Task: estimate the RPBE result for the surface Nb vacancy on C40 NbSi₂(101̄2) with Si termination (lowest-energy termination, no surface reconstruction) (remark: not checked against measurements; may depend on the cell's size; uses lower magnetic states in which it wasn't relaxed; this ideal face wouldn't be stable in equilibrium).
Answer: effective formation energy E_f,eff at T = 300 °C, referenced to the stoichiometric bulk 1.09 eV